Relaxed structures from a DFT study of Cu on Al's site in InAl3As4 (P-43m)

They can include metastable forms and reference structures, such as a clean host or a free molecule. Learned potentials proposed many of the starting structures, and made any amorphous part.

A periodic cell (Al17As24CuIn6, charge +1, net moment 1 μB), relaxed in HSE06:
48
Lattice="-5.7807 -5.7807 5.7807 -5.7807 5.7807 5.7807 -5.7807 0 -11.5614" pbc="T T T"
As -7.298 -1.47 -10.031
As -10.038 -1.499 -7.279
As -7.389 1.651 -7.315
As -10.116 4.32 -7.223
In -5.74 0.103 -5.868
Al -8.587 -2.873 -5.835
In -11.597 -5.68 -5.704
In -11.57 -0.105 -5.714
Al -8.758 2.924 -5.725
As -7.237 -1.458 -4.343
As -10.098 1.466 -4.252
As -9.969 -4.134 -4.245
Cu -11.564 -2.955 -2.892
Al -8.647 -0.022 -2.929
Al -2.89 -0.011 -2.892
Al -11.562 2.911 -2.892
Al -5.796 2.882 -2.9
Al -14.48 -0.02 -2.846
As -9.99 -1.628 -1.569
As -7.23 -4.266 -1.508
As -4.266 -1.521 -1.509
As -13.023 1.47 -1.529
As -7.305 1.495 -1.522
As -10.042 4.309 -1.535
In -11.548 -0.098 -0.066
Al -8.606 -2.922 0.016
In -5.796 -0.013 -0.022
Al -8.677 2.894 -0.016
As -10.041 -4.258 1.505
As -13.08 -1.496 1.502
As -7.27 -1.506 1.514
As -10.049 1.457 1.458
As -4.339 1.511 1.506
As -7.291 4.261 1.511
Al -11.534 2.894 2.844
Al -5.771 -2.894 2.898
Al -14.415 0.049 2.899
Al -8.675 -0.018 2.89
Al -2.928 0.048 2.872
Al -5.816 2.887 2.938
As -7.302 -4.256 4.276
As -10.074 -1.512 4.267
As -7.298 1.45 4.331
Al -8.739 -2.926 5.766
In -11.547 -0.009 5.796
Al -8.668 2.892 5.803
As -10.041 1.494 7.307
As -7.366 -1.631 7.36

A periodic cell (Al17As24CuIn6, net moment 2 μB), relaxed in HSE06:
48
Lattice="-5.7807 -5.7807 5.7807 -5.7807 5.7807 5.7807 -5.7807 0 -11.5614" pbc="T T T"
As -7.299 -1.484 -10.037
As -10.062 -1.517 -7.26
As -7.348 1.577 -7.339
As -10.096 4.309 -7.242
In -5.769 0.068 -5.856
Al -8.632 -2.896 -5.784
Al -8.712 2.888 -5.775
In -11.57 -5.71 -5.708
In -11.582 -0.072 -5.715
As -7.25 -1.471 -4.321
As -10.078 1.488 -4.267
As -9.998 -4.202 -4.214
As -13.124 -1.568 -4.191
Cu -11.565 -2.923 -2.894
Al -8.644 0.002 -2.915
Al -2.891 0.001 -2.89
Al -11.564 2.897 -2.891
As -10.002 -1.573 -1.587
As -7.25 -4.277 -1.515
As -4.271 -1.515 -1.511
As -13.049 1.49 -1.514
As -7.283 1.512 -1.515
As -10.043 4.293 -1.527
In -11.543 -0.073 -0.071
Al -8.639 -2.898 -0.017
In -5.791 -0.007 -0.01
Al -8.675 2.894 -0.01
As -10.041 -4.267 1.488
As -13.062 -1.516 1.481
As -7.285 -1.507 1.509
As -10.056 1.472 1.468
As -4.314 1.504 1.514
As -7.29 4.268 1.512
Al -11.557 -2.895 2.872
Al -5.791 -2.892 2.908
Al -14.414 0.01 2.877
Al -8.674 -0.003 2.891
Al -2.929 0.011 2.903
Al -11.548 2.891 2.854
Al -5.8 2.89 2.926
As -7.305 -4.264 4.295
As -10.061 -1.511 4.27
As -7.291 1.473 4.314
Al -8.705 -2.893 5.802
In -11.551 -0.007 5.787
Al -8.67 2.893 5.795
As -10.066 1.513 7.298
Al -8.702 0.003 8.693

A periodic cell (Al17As24CuIn6, charge -2), relaxed in HSE06:
48
Lattice="-5.7807 -5.7807 5.7807 -5.7807 5.7807 5.7807 -5.7807 0 -11.5614" pbc="T T T"
As -7.286 -1.483 -10.049
Al -8.661 0.011 -8.602
As -10.06 -1.525 -7.255
As -7.265 1.54 -7.33
Al -8.684 -2.962 -5.752
In -5.85 0.016 -5.815
Al -8.661 2.819 -5.807
As -7.3 -1.514 -4.268
As -10.065 1.486 -4.262
As -10.082 -4.239 -4.229
As -13.049 -1.546 -4.234
Cu -11.568 -2.895 -2.894
Al -5.803 -2.886 -2.883
Al -2.892 0.02 -2.89
Al -11.564 2.883 -2.891
Al -8.692 -0.023 -2.84
As -10.075 -1.55 -1.551
As -7.306 -4.282 -1.504
As -15.823 -1.515 -1.513
As -4.276 -1.501 -1.503
As -13.06 1.486 -1.517
As -7.277 1.528 -1.507
As -10.058 4.295 -1.512
Al -8.692 -2.835 -0.025
In -17.273 0.016 0.031
In -11.516 -0.042 -0.045
In -5.786 0.01 0.007
Al -8.687 2.903 -0.005
As -10.054 -4.285 1.474
As -13.064 -1.523 1.474
As -7.281 -1.502 1.525
As -10.074 1.518 1.509
As -4.261 1.499 1.505
As -7.287 4.282 1.504
Al -14.466 0.011 2.82
Al -11.558 -2.89 2.856
Al -5.789 -2.89 2.925
Al -8.674 0.023 2.891
Al -5.763 2.895 2.885
As -7.292 -4.285 4.308
As -10.063 -1.505 4.257
As -7.274 1.519 4.272
Al -8.652 -2.836 5.808
In -11.558 0.011 5.77
In -5.825 -0.04 5.821
Al -8.659 2.902 5.79
As -10.069 1.526 7.29
Al -8.651 -0.023 8.621

A periodic cell (Al17As24CuIn6, charge -1, net moment 1 μB), relaxed in HSE06:
48
Lattice="-5.7807 -5.7807 5.7807 -5.7807 5.7807 5.7807 -5.7807 0 -11.5614" pbc="T T T"
As -7.277 -1.473 -10.043
Al -8.66 0.053 -8.647
As -10.029 -1.498 -7.281
As -7.307 1.601 -7.296
Al -8.639 -2.918 -5.796
In -5.809 0.059 -5.824
Al -8.707 2.869 -5.762
In -11.529 -5.724 -5.746
In -11.589 -0.078 -5.735
As -10.042 -4.185 -4.269
As -7.266 -1.495 -4.295
As -10.081 1.473 -4.259
Cu -11.562 -2.9 -2.893
Al -14.431 -0.053 -2.907
Al -8.698 -0.054 -2.871
Al -2.892 0 -2.89
Al -11.564 2.886 -2.889
Al -5.809 2.894 -2.907
As -7.277 -4.26 -1.496
As -10.039 -1.606 -1.511
As -4.278 -1.507 -1.499
As -13.045 1.472 -1.52
As -7.303 1.493 -1.517
As -10.064 4.306 -1.521
Al -8.656 -2.877 0.028
In -11.528 -0.072 -0.044
In -5.79 0.004 0.004
Al -8.682 2.904 -0.019
As -10.062 -4.277 1.514
As -13.093 -1.494 1.5
As -7.271 -1.501 1.533
As -10.062 1.495 1.477
As -4.29 1.518 1.499
As -7.285 4.275 1.501
Al -5.76 -2.887 2.908
Al -8.674 0.016 2.892
Al -14.464 0.055 2.862
Al -11.556 2.89 2.876
Al -5.793 2.886 2.907
As -7.286 -4.276 4.27
As -10.075 -1.505 4.251
As -7.283 1.49 4.311
As -4.299 4.28 4.292
Al -8.691 -2.88 5.758
In -11.555 0.005 5.774
Al -8.664 2.903 5.804
As -7.31 -1.607 7.298
As -10.045 1.493 7.299

A periodic cell (Al17As24CuIn6, charge +2, net moment 2 μB), relaxed in HSE06 with forces of up to 0.10 eV/Å left:
48
Lattice="-5.7807 -5.7807 5.7807 -5.7807 5.7807 5.7807 -5.7807 0 -11.5614" pbc="T T T"
As -7.296 -1.482 -10.037
As -10.044 -1.502 -7.274
As -7.384 1.64 -7.336
In -5.726 0.098 -5.865
Al -8.598 -2.866 -5.828
In -11.607 -5.691 -5.714
In -11.565 -0.097 -5.715
Al -8.747 2.936 -5.734
As -7.246 -1.454 -4.34
As -10.087 1.469 -4.256
As -9.988 -4.148 -4.236
Cu -11.56 -2.912 -2.887
Al -8.642 -0.016 -2.923
Al -2.888 -0.011 -2.893
Al -11.561 2.906 -2.892
Al -5.79 2.883 -2.903
Al -14.486 -0.022 -2.84
As -9.99 -1.632 -1.564
As -7.24 -4.25 -1.514
As -4.261 -1.519 -1.511
As -13.031 1.474 -1.526
As -7.298 1.508 -1.517
As -10.041 4.299 -1.531
In -11.546 -0.08 -0.055
Al -8.602 -2.918 0.037
In -5.795 -0.026 -0.031
Al -8.674 2.892 -0.009
As -10.04 -4.26 1.508
As -13.07 -1.498 1.499
As -7.263 -1.497 1.523
As -10.043 1.461 1.462
As -4.337 1.526 1.509
As -7.292 4.263 1.512
Al -11.533 2.895 2.836
Al -5.771 -2.896 2.899
Al -14.416 0.029 2.906
Al -8.674 -0.016 2.891
Al -2.931 0.025 2.852
Al -5.822 2.885 2.946
As -7.299 -4.26 4.27
As -10.078 -1.502 4.261
As -7.302 1.446 4.335
As -4.335 4.316 4.337
Al -8.743 -2.931 5.743
In -11.551 -0.016 5.801
Al -8.671 2.886 5.798
As -10.043 1.499 7.304
As -7.374 -1.646 7.364

A periodic cell (Al17As24CuIn6, charge +2), relaxed in HSE06:
48
Lattice="-5.7807 -5.7807 5.7807 -5.7807 5.7807 5.7807 -5.7807 0 -11.5614" pbc="T T T"
As -7.311 -1.479 -10.022
As -7.423 1.636 -7.365
As -10.06 -1.513 -7.265
As -10.136 4.347 -7.202
In -5.704 0.114 -5.896
Al -8.583 -2.848 -5.816
In -11.638 -5.664 -5.669
In -11.563 -0.116 -5.692
Al -8.761 2.939 -5.741
As -7.215 -1.43 -4.364
As -10.099 1.479 -4.27
As -9.93 -4.14 -4.183
As -13.188 -1.608 -4.141
Al -8.609 0.026 -2.968
Cu -11.567 -2.933 -2.89
Al -2.891 -0.016 -2.889
Al -11.562 2.913 -2.891
Al -5.775 2.879 -2.893
Al -14.515 0.026 -2.812
As -9.937 -1.613 -1.635
As -7.202 -4.283 -1.514
As -4.269 -1.528 -1.52
As -13.026 1.485 -1.511
As -7.295 1.506 -1.524
As -10.03 4.299 -1.541
In -11.559 -0.118 -0.097
Al -8.587 -2.947 -0.01
In -5.8 -0.018 -0.034
Al -8.671 2.89 -0.012
As -10.043 1.434 1.445
As -10.033 -4.248 1.49
As -13.061 -1.512 1.487
As -7.276 -1.508 1.491
As -4.367 1.498 1.512
As -7.291 4.26 1.518
Al -11.531 2.891 2.826
Al -5.789 -2.899 2.891
Al -14.373 0.014 2.919
Al -8.674 -0.042 2.89
Al -2.97 0.017 2.857
Al -5.826 2.886 2.955
As -7.31 -4.243 4.293
As -10.067 -1.514 4.287
As -7.306 1.43 4.342
Al -8.756 -2.942 5.795
In -11.54 -0.016 5.806
Al -8.674 2.888 5.798
As -10.051 1.505 7.307

A periodic cell (Al17As24CuIn6, charge +4), relaxed in HSE06:
48
Lattice="-5.7807 -5.7807 5.7807 -5.7807 5.7807 5.7807 -5.7807 0 -11.5614" pbc="T T T"
As -7.316 -1.484 -10.022
As -7.437 1.635 -7.387
As -10.081 -1.513 -7.24
As -10.143 4.362 -7.183
In -5.694 0.131 -5.888
Al -8.599 -2.829 -5.795
In -11.66 -5.651 -5.661
In -11.574 -0.096 -5.686
Al -8.762 2.953 -5.741
As -7.222 -1.41 -4.359
As -10.098 1.493 -4.255
As -9.938 -4.123 -4.127
As -13.209 -1.636 -4.121
Al -8.603 0.029 -2.955
Cu -11.578 -2.89 -2.87
Al -2.894 0.004 -2.886
Al -11.573 2.908 -2.88
As -9.929 -1.642 -1.642
As -7.22 -4.228 -1.521
As -4.258 -1.507 -1.516
As -13.054 1.498 -1.508
As -7.293 1.544 -1.508
As -10.044 4.293 -1.521
In -11.571 -0.094 -0.083
Al -8.583 -2.929 0.043
In -5.805 -0.035 -0.043
Al -8.673 2.899 0.011
As -10.036 1.443 1.446
As -10.04 -4.235 1.51
As -13.061 -1.507 1.483
As -7.271 -1.478 1.522
As -4.357 1.552 1.542
As -7.306 4.277 1.534
Al -11.528 2.904 2.804
Al -11.562 -2.886 2.88
Al -5.799 -2.883 2.913
Al -14.373 -0.022 2.947
Al -8.681 -0.024 2.9
Al -2.986 -0.023 2.853
Al -5.845 2.904 2.991
As -7.318 -4.232 4.292
As -10.088 -1.486 4.272
As -7.324 1.44 4.356
Al -8.772 -2.923 5.757
In -11.551 -0.029 5.828
Al -8.685 2.888 5.796
As -10.07 1.538 7.314
Al -8.758 0.021 8.753

A periodic cell (Al17As24CuIn6, charge +3, net moment 1 μB), relaxed in HSE06:
48
Lattice="-5.7807 -5.7807 5.7807 -5.7807 5.7807 5.7807 -5.7807 0 -11.5614" pbc="T T T"
As -7.309 -1.487 -10.03
As -7.424 1.636 -7.381
As -10.067 -1.516 -7.261
As -10.127 4.346 -7.2
In -5.699 0.114 -5.893
Al -8.588 -2.845 -5.816
In -11.643 -5.667 -5.677
In -11.566 -0.108 -5.694
Al -8.754 2.94 -5.742
As -7.22 -1.432 -4.363
As -10.093 1.483 -4.266
As -9.93 -4.139 -4.167
As -13.187 -1.629 -4.138
Al -8.607 0.018 -2.965
Cu -11.566 -2.937 -2.892
Al -2.889 -0.01 -2.893
Al -11.564 2.907 -2.891
Al -5.777 2.881 -2.9
Al -14.517 0.017 -2.818
As -9.939 -1.632 -1.637
As -7.208 -4.257 -1.523
As -4.259 -1.52 -1.522
As -13.035 1.487 -1.515
As -7.292 1.518 -1.519
As -10.035 4.29 -1.534
In -11.558 -0.108 -0.091
Al -8.587 -2.945 0.012
In -5.8 -0.033 -0.039
Al -8.667 2.891 -0.005
As -10.034 1.439 1.443
As -10.035 -4.247 1.5
As -13.057 -1.512 1.484
As -7.276 -1.5 1.504
As -4.356 1.524 1.523
As -7.293 4.264 1.523
Al -2.97 -0.008 2.849
Al -11.524 2.894 2.813
Al -5.79 -2.897 2.895
Al -14.371 -0.009 2.93
Al -8.675 -0.034 2.891
Al -5.83 2.892 2.968
As -7.311 -4.242 4.283
As -10.072 -1.507 4.272
As -7.311 1.435 4.343
Al -8.756 -2.937 5.771
In -11.543 -0.028 5.809
Al -8.677 2.883 5.793
As -10.057 1.515 7.304

A periodic cell (Al17As24CuIn6), relaxed in HSE06:
48
Lattice="-5.7807 -5.7807 5.7807 -5.7807 5.7807 5.7807 -5.7807 0 -11.5614" pbc="T T T"
As -7.283 -1.455 -10.034
Al -8.661 0.091 -8.669
As -10.01 -1.481 -7.294
As -7.335 1.671 -7.265
As -10.098 4.296 -7.241
Al -8.589 -2.89 -5.847
In -5.778 0.093 -5.835
In -11.563 -5.687 -5.734
In -11.582 -0.102 -5.739
Al -8.754 2.901 -5.713
As -10.01 -4.114 -4.293
As -7.248 -1.483 -4.324
As -10.103 1.447 -4.24
Cu -11.563 -2.909 -2.893
Al -14.44 -0.075 -2.89
Al -8.689 -0.077 -2.895
Al -2.89 -0.011 -2.89
Al -11.564 2.903 -2.89
Al -5.824 2.885 -2.908
As -7.252 -4.258 -1.489
As -10.02 -1.663 -1.5
As -4.267 -1.52 -1.499
As -13.024 1.445 -1.541
As -7.324 1.48 -1.526
As -10.059 4.322 -1.529
In -11.539 -0.101 -0.044
In -5.793 -0.004 -0.015
Al -8.689 2.897 -0.025
Al -8.615 -2.903 0.056
As -10.053 -4.27 1.523
As -13.113 -1.477 1.517
As -7.252 -1.502 1.537
As -10.058 1.473 1.469
As -4.313 1.52 1.492
As -7.296 4.26 1.501
Al -5.744 -2.892 2.907
Al -8.674 -0.003 2.89
Al -14.461 0.092 2.888
Al -11.544 2.89 2.865
Al -5.804 2.887 2.918
As -10.095 -1.506 4.243
As -7.295 -4.265 4.262
As -7.288 1.469 4.315
Al -8.733 -2.902 5.729
In -11.549 -0.004 5.793
Al -8.655 2.897 5.808
As -7.33 -1.661 7.284
As -10.023 1.484 7.306

A periodic cell (Al17As24CuIn6), relaxed in HSE06:
48
Lattice="-5.7807 -5.7807 5.7807 -5.7807 5.7807 5.7807 -5.7807 0 -11.5614" pbc="T T T"
As -7.294 -1.478 -10.038
As -10.052 -1.516 -7.269
As -7.351 1.585 -7.33
In -5.773 0.075 -5.858
Al -8.621 -2.891 -5.79
Al -8.724 2.891 -5.768
In -11.569 -5.704 -5.708
In -11.574 -0.081 -5.721
As -7.238 -1.468 -4.32
As -10.082 1.479 -4.263
As -9.995 -4.195 -4.225
As -13.126 -1.573 -4.214
Cu -11.565 -2.907 -2.892
Al -8.65 -0.013 -2.912
Al -2.891 0.001 -2.889
Al -11.564 2.897 -2.89
Al -5.787 2.886 -2.904
As -9.998 -1.579 -1.566
As -7.248 -4.28 -1.499
As -4.266 -1.515 -1.507
As -13.047 1.481 -1.516
As -7.292 1.506 -1.517
As -10.049 4.298 -1.525
In -11.551 -0.081 -0.066
Al -8.633 -2.897 0.002
In -5.795 -0.007 -0.018
Al -8.683 2.891 -0.013
As -10.049 -4.27 1.49
As -13.073 -1.513 1.488
As -7.274 -1.499 1.512
As -10.066 1.468 1.467
As -4.317 1.501 1.502
As -7.296 4.27 1.506
Al -5.781 -2.893 2.903
Al -14.42 0.022 2.885
Al -8.673 0 2.891
Al -2.924 0.022 2.897
Al -11.546 2.889 2.864
Al -5.803 2.889 2.917
As -7.297 -4.267 4.295
As -10.07 -1.504 4.266
As -7.281 1.468 4.315
As -4.325 4.31 4.319
Al -8.712 -2.892 5.783
In -11.546 -0.008 5.794
Al -8.661 2.891 5.796
As -10.055 1.508 7.298
Al -8.697 -0.012 8.689

A periodic cell (Al17As24CuIn6, charge +1, net moment 3 μB), relaxed in HSE06:
48
Lattice="-5.7807 -5.7807 5.7807 -5.7807 5.7807 5.7807 -5.7807 0 -11.5614" pbc="T T T"
As -10.068 -1.508 -7.271
As -7.321 1.551 -7.328
As -10.08 4.303 -7.251
Al -8.653 -2.872 -5.785
In -5.75 0.043 -5.83
Al -8.692 2.907 -5.774
In -11.591 -5.736 -5.735
In -11.573 -0.04 -5.743
As -7.266 -1.476 -4.308
As -10.07 1.496 -4.277
As -10.031 -4.221 -4.223
As -13.099 -1.56 -4.212
Cu -11.567 -2.9 -2.886
Al -14.474 0.007 -2.861
Al -8.651 0.011 -2.92
Al -2.892 -0.006 -2.891
Al -11.565 2.894 -2.89
As -10.023 -1.565 -1.572
As -7.257 -4.268 -1.513
As -4.273 -1.514 -1.513
As -13.06 1.499 -1.502
As -7.283 1.512 -1.51
As -10.045 4.276 -1.517
Al -8.647 -2.91 0
In -11.55 -0.041 -0.045
In -5.787 -0.015 -0.014
Al -8.667 2.889 -0.002
As -10.046 -4.27 1.501
As -13.059 -1.505 1.492
As -7.285 -1.504 1.507
As -1.518 -1.501 1.517
As -10.048 1.479 1.478
As -4.309 1.514 1.515
As -7.287 4.27 1.512
Al -11.556 -2.893 2.882
Al -5.788 -2.895 2.897
Al -14.429 0 2.904
Al -8.672 -0.005 2.89
Al -2.917 0 2.876
Al -11.55 2.89 2.855
Al -5.8 2.893 2.925
As -7.3 -4.269 4.281
As -10.057 -1.506 4.272
As -7.297 1.48 4.303
Al -8.697 -2.908 5.783
In -11.555 -0.014 5.789
Al -8.677 2.887 5.786
As -10.062 1.508 7.291

A periodic cell (Al17As24CuIn6, charge +1, net moment 1 μB), relaxed in HSE06 with forces of up to 0.11 eV/Å left:
48
Lattice="-5.7807 -5.7807 5.7807 -5.7807 5.7807 5.7807 -5.7807 0 -11.5614" pbc="T T T"
As -7.297 -1.477 -10.038
As -7.416 1.63 -7.366
As -10.048 -1.516 -7.268
In -5.723 0.113 -5.891
Al -8.606 -2.887 -5.809
In -11.595 -5.687 -5.708
In -11.552 -0.122 -5.683
Al -8.749 2.929 -5.748
As -7.241 -1.437 -4.349
As -10.088 1.477 -4.256
As -9.986 -4.178 -4.244
As -13.171 -1.635 -4.158
Cu -11.535 -2.925 -2.871
Al -8.634 0.006 -2.914
Al -2.888 -0.013 -2.899
Al -11.57 2.905 -2.889
Al -5.787 2.884 -2.902
Al -14.498 -0.001 -2.824
As -9.985 -1.575 -1.569
As -7.228 -4.263 -1.516
As -4.263 -1.521 -1.511
As -13.032 1.479 -1.512
As -7.291 1.511 -1.515
As -10.041 4.308 -1.548
In -11.538 -0.076 -0.06
Al -8.613 -2.903 -0.008
In -5.804 -0.024 -0.029
Al -8.674 2.903 -0.012
As -10.037 -4.252 1.493
As -13.065 -1.502 1.488
As -7.275 -1.507 1.508
As -10.041 1.466 1.467
As -4.353 1.49 1.499
As -7.278 4.258 1.515
Al -11.533 2.904 2.838
Al -5.789 -2.896 2.894
Al -14.404 0.04 2.882
Al -8.671 -0.023 2.894
Al -2.953 0.015 2.854
Al -5.806 2.877 2.942
As -7.307 -4.261 4.28
As -10.063 -1.515 4.279
As -7.285 1.431 4.348
As -4.345 4.32 4.342
Al -8.739 -2.945 5.782
In -11.551 -0.006 5.788
Al -8.665 2.888 5.8
As -10.048 1.498 7.302

A periodic cell (Al17As24CuIn6, charge +1, net moment 1 μB), relaxed in DD-RSH-CAM with forces of up to 0.13 eV/Å left:
48
Lattice="-5.7807 -5.7807 5.7807 -5.7807 5.7807 5.7807 -5.7807 0 -11.5614" pbc="T T T"
As -7.299 -1.469 -10.032
As -10.037 -1.502 -7.279
As -7.408 1.646 -7.311
In -5.742 0.106 -5.871
Al -8.581 -2.875 -5.839
In -11.593 -5.676 -5.701
In -11.571 -0.109 -5.711
Al -8.764 2.924 -5.721
As -7.237 -1.457 -4.343
As -9.953 -4.136 -4.248
As -10.1 1.465 -4.249
Cu -11.565 -2.955 -2.891
Al -8.643 -0.018 -2.928
Al -2.89 -0.013 -2.891
Al -11.562 2.914 -2.892
Al -5.794 2.88 -2.903
Al -14.485 -0.016 -2.845
As -9.974 -1.623 -1.566
As -7.23 -4.266 -1.508
As -4.265 -1.524 -1.511
As -13.02 1.469 -1.533
As -7.303 1.499 -1.521
As -10.04 4.309 -1.535
In -11.546 -0.101 -0.068
Al -8.602 -2.92 0.018
In -5.796 -0.013 -0.023
Al -8.678 2.894 -0.016
As -10.038 -4.259 1.505
As -13.08 -1.499 1.503
As -7.268 -1.505 1.518
As -10.049 1.458 1.46
As -4.34 1.511 1.504
As -7.292 4.259 1.513
Al -11.536 2.893 2.844
Al -5.771 -2.895 2.901
Al -14.411 0.046 2.899
Al -8.675 -0.019 2.89
Al -2.933 0.044 2.871
Al -5.815 2.886 2.938
As -7.304 -4.257 4.276
As -10.076 -1.511 4.263
As -7.299 1.451 4.331
As -4.337 4.32 4.338
Al -8.744 -2.927 5.763
In -11.547 -0.009 5.797
Al -8.667 2.892 5.803
As -10.043 1.498 7.307
As -7.384 -1.626 7.357

A periodic cell (Al17As24CuIn6, net moment 2 μB), relaxed in DD-RSH-CAM:
48
Lattice="-5.7807 -5.7807 5.7807 -5.7807 5.7807 5.7807 -5.7807 0 -11.5614" pbc="T T T"
As -7.301 -1.484 -10.037
As -10.062 -1.52 -7.259
As -7.363 1.574 -7.334
As -10.097 4.309 -7.242
In -5.77 0.071 -5.858
Al -8.626 -2.897 -5.788
Al -8.718 2.887 -5.771
In -11.569 -5.707 -5.706
In -11.584 -0.075 -5.713
As -7.249 -1.47 -4.321
As -10.08 1.487 -4.264
As -9.983 -4.205 -4.218
As -13.139 -1.565 -4.196
Cu -11.566 -2.923 -2.894
Al -8.639 0.005 -2.915
Al -2.891 0 -2.89
Al -11.564 2.899 -2.891
As -9.986 -1.569 -1.582
As -7.249 -4.277 -1.514
As -4.27 -1.517 -1.513
As -13.047 1.489 -1.518
As -7.282 1.515 -1.514
As -10.042 4.293 -1.527
In -11.542 -0.074 -0.072
Al -8.633 -2.898 -0.013
In -5.791 -0.008 -0.011
Al -8.676 2.895 -0.01
As -10.039 -4.267 1.488
As -13.062 -1.518 1.48
As -7.283 -1.506 1.513
As -10.056 1.473 1.468
As -4.315 1.503 1.514
As -7.29 4.267 1.514
Al -11.556 -2.896 2.871
Al -5.792 -2.893 2.91
Al -14.41 0.006 2.877
Al -8.674 -0.002 2.891
Al -2.933 0.008 2.903
Al -11.549 2.891 2.854
Al -5.799 2.89 2.927
As -7.307 -4.265 4.296
As -10.062 -1.511 4.265
As -7.291 1.473 4.314
Al -8.711 -2.893 5.797
In -11.551 -0.008 5.787
Al -8.67 2.894 5.795
As -10.067 1.517 7.298
Al -8.707 0.007 8.693

A periodic cell (Al17As24CuIn6, net moment 2 μB), relaxed in DD-RSH-CAM:
48
Lattice="-5.7807 -5.7807 5.7807 -5.7807 5.7807 5.7807 -5.7807 0 -11.5614" pbc="T T T"
As -7.301 -1.491 -10.028
As -10.073 -1.511 -7.259
As -7.347 1.525 -7.29
Al -8.633 -2.886 -5.793
In -5.795 0.035 -5.829
Al -8.704 2.874 -5.774
In -11.589 -5.742 -5.732
As -9.971 -4.255 -4.252
As -7.252 -1.498 -4.3
As -10.078 1.489 -4.279
Cu -11.654 -2.911 -2.9
Al -8.631 0.016 -2.928
Al -2.896 0 -2.888
Al -11.548 2.896 -2.896
As -7.255 -4.287 -1.512
As -9.955 -1.524 -1.532
As -4.277 -1.512 -1.51
As -13.05 1.501 -1.524
As -7.271 1.518 -1.519
As -10.045 4.284 -1.512
In -11.566 -0.055 -0.058
Al -8.623 -2.912 0.006
In -5.782 0.003 -0.002
Al -8.671 2.891 -0.014
As -10.044 -4.28 1.485
As -13.058 -1.529 1.485
As -7.273 -1.506 1.518
As -10.056 1.479 1.471
As -4.297 1.512 1.518
As -7.295 4.277 1.507
Al -11.538 -2.892 2.873
Al -5.783 -2.896 2.917
Al -14.409 -0.018 2.89
Al -8.669 0.001 2.888
Al -2.925 0.006 2.923
Al -11.552 2.884 2.87
Al -5.805 2.896 2.912
As -7.307 -4.266 4.295
As -10.057 -1.504 4.265
As -7.3 1.503 4.293
Al -8.697 -2.872 5.797
In -11.548 -0.011 5.787
In -5.832 -0.039 5.816
Al -8.677 2.897 5.794
As -7.348 -1.517 7.322
As -10.073 1.517 7.296
Al -8.695 0.013 8.669
As -10.079 -1.48 10.08

A periodic cell (Al17As24CuIn6, charge -2), relaxed in DD-RSH-CAM with forces of up to 0.11 eV/Å left:
48
Lattice="-5.7807 -5.7807 5.7807 -5.7807 5.7807 5.7807 -5.7807 0 -11.5614" pbc="T T T"
As -7.287 -1.482 -10.049
Al -8.668 0.006 -8.601
As -10.061 -1.53 -7.253
As -7.278 1.533 -7.324
Al -8.678 -2.964 -5.755
In -5.85 0.015 -5.813
Al -8.667 2.817 -5.804
As -7.301 -1.514 -4.267
As -10.067 1.485 -4.258
As -10.069 -4.247 -4.235
As -13.063 -1.538 -4.241
Cu -11.568 -2.894 -2.894
Al -5.804 -2.887 -2.882
Al -2.892 0.019 -2.89
Al -11.564 2.885 -2.891
Al -8.686 -0.019 -2.838
As -7.306 -4.283 -1.503
As -15.823 -1.516 -1.514
As -10.061 -1.542 -1.543
As -4.275 -1.502 -1.505
As -13.058 1.485 -1.52
As -7.274 1.532 -1.505
As -10.056 4.295 -1.513
Al -8.686 -2.833 -0.02
In -17.272 0.015 0.029
In -11.514 -0.039 -0.043
In -5.785 0.009 0.007
Al -8.687 2.903 -0.004
As -10.051 -4.285 1.473
As -13.063 -1.527 1.471
As -7.279 -1.501 1.53
As -10.073 1.52 1.511
As -4.261 1.498 1.504
As -7.288 4.282 1.505
Al -14.46 0.006 2.82
Al -11.556 -2.891 2.854
Al -5.791 -2.891 2.927
Al -8.674 0.024 2.891
Al -5.762 2.895 2.883
As -7.295 -4.286 4.31
As -10.065 -1.504 4.252
As -7.274 1.521 4.27
Al -8.659 -2.834 5.803
In -11.558 0.009 5.771
In -5.827 -0.037 5.818
Al -8.659 2.903 5.789
As -10.072 1.531 7.288
Al -8.658 -0.018 8.619

A periodic cell (Al17As24CuIn6, charge -1, net moment 1 μB), relaxed in DD-RSH-CAM:
48
Lattice="-5.7807 -5.7807 5.7807 -5.7807 5.7807 5.7807 -5.7807 0 -11.5614" pbc="T T T"
As -7.285 -1.477 -10.044
Al -8.671 0.027 -8.633
As -10.046 -1.511 -7.275
As -7.325 1.542 -7.261
In -11.523 -5.757 -5.761
Al -8.64 -2.922 -5.8
In -5.818 0.024 -5.803
Al -8.706 2.862 -5.757
As -10.025 -4.237 -4.297
As -7.282 -1.51 -4.278
As -10.077 1.474 -4.249
Cu -11.567 -2.896 -2.89
Al -5.789 -2.887 -2.883
Al -8.677 -0.03 -2.857
Al -2.893 0.003 -2.889
Al -11.562 2.892 -2.891
Al -5.789 2.887 -2.919
As -7.289 -4.279 -1.496
As -10.021 -1.547 -1.485
As -4.27 -1.509 -1.498
As -13.046 1.477 -1.531
As -7.287 1.518 -1.512
As -10.058 4.301 -1.516
Al -8.649 -2.869 0.022
In -11.531 -0.038 -0.024
In -5.79 0.001 -0.003
Al -8.688 2.899 -0.01
As -10.051 -4.285 1.493
As -13.076 -1.508 1.495
As -7.267 -1.5 1.537
As -10.07 1.513 1.506
As -4.279 1.502 1.497
As -7.295 4.277 1.499
Al -5.776 -2.893 2.921
Al -14.457 0.026 2.851
Al -8.673 0.018 2.891
Al -5.781 2.893 2.884
As -10.077 -1.502 4.245
As -7.294 -4.285 4.29
As -7.28 1.514 4.279
As -4.283 4.267 4.276
Al -8.696 -2.871 5.761
In -11.553 0.002 5.78
In -5.811 -0.038 5.8
Al -8.659 2.899 5.797
As -7.324 -1.543 7.264
As -10.059 1.515 7.297
Al -8.667 -0.029 8.641
